r2SCAN predicts that NbRh5Pt6 (Immm) has an electric field gradient (EFG) V$_{zz}$ at niobium nuclei of -0.71 ×10²¹ V/m², an EFG asymmetry parameter η at the Nb site of 0.89, a magnitude of C$_{Q}$(Nb) of 5.47 MHz and a maximum niobium nuclear quadrupole resonance (NQR) frequency of 0.849 MHz.